| Compound | Case | Functional | Remark | Result |
|---|---|---|---|---|
| regular O atom (as a self-trapping site) near the interface of amorphous HfO2 on amorphous InGaZn4O7 | 3.6 Å into the amorphous HfO2 from interface 2, at a site bonded to 3 Hf, Fermi level at the VBM of amorphous InGaZn4O7 | HISS | one site in one model; not converged with the cell's size; not checked against measurements | formation energy from the neutral site as built (charge +2) -2.84 eV |
| a regular Hf atom (as a self-trapping site) near the interface of La-doped HfO2/SiO2 on Si(001) | 0.7 Å into the amorphous HfO2 from interface 2, the first interface of SiO2 with HfO2, at a site bonded to 5 O, Fermi level at the VBM of Si | HISS | one site in one model; not checked against measurements | formation energy from the neutral site as built (charge 0) 0.00 eV |